Task: estimate the DFT (LDA) result for a two-dimensional (2D) nanosheet of TaS2 (bilayer, 0° twist, S atop Ta).
Answer: N(E) within ~0.2 eV of EF 0.537 states/eV per atom

Task: estimate the PBE+D3(BJ) result for a two-dimensional (2D) nanosheet of ZrNBr (bilayer, 0° twist, Br atop N).
Answer: electron affinity (EA) 4.6 eV

Task: estimate the SCAN result for CoNiB2 (Amm2, No. 38).
Answer: N(E) within ~0.4 eV of EF 0.426 states/eV per atom

Q: What does PBE+D3(BJ) give for a two-dimensional (2D) nanosheet of ordered In0.5Ga0.5Se0.5Te0.5 (bilayer, parallel stacking, Se above a hollow site)?
A: The interlayer binding energy of the bilayer is 0.302 J/m².

Task: estimate the MACE-MPA-0+D3(BJ) (machine-learned potential) result for a two-dimensional (2D) nanosheet of ordered GaSe0.5S0.5 (double layer, 180° relative rotation, S facing a hollow of the other layer).
Answer: interlayer binding energy of the bilayer 0.293 J/m²

Q: What does DFT-PBEsol give for CoNiSi2Ge2 (R-3m, No. 166) (superlattice, 4/4 stacking)?
A: The mean atomic volume is 14 Å^3/atom.

Task: estimate the rev-vdW-DF2 result for a two-dimensional (2D) nanosheet of GeC (2L, parallel orientation, C eclipsing C).
Answer: ionization potential 4.9 eV

Q: What does DFT-PBE give for TaNbCN (P3m1, No. 156) (superlattice, 2/2 stacking)?
A: The formation energy from the elements is -0.9 eV atom⁻¹.

Task: estimate the DFT-PBEsol result for ordered Mn3In0.5Ga0.5C (R-3m, No. 166) (superlattice, 2/2 stacking).
Answer: mean atomic volume 11 Å^3/atom

Task: estimate the optB86b-vdW result for PtPdSiGe (Pmc21, No. 26) (superlattice, 1/1 stacking).
Answer: N(E) within ~0.4 eV of EF 0.277 states/eV per atom

Q: What does DFT (LDA) give for a two-dimensional (2D) nanosheet of BiInSeTe2 (bilayer, 180° twist, Te on top of Se) (remark: doubtful)?
A: The ionization potential is 5.6 eV.

Q: What does DFT-PBE give for Y4AlInN6 (Pmmm) (1 + 1 superlattice)?
A: The calculated density is 5.926 g cm⁻³, the average nearest-neighbor distance is 2.332 angstrom, the lattice parameter a is 3.357 angstrom, the unit cell dimension b is 4.857 angstrom, the unit-cell edge length c is 9.993 angstrom and the average distance from In to its 6 nearest neighbors is 2.395 angstrom.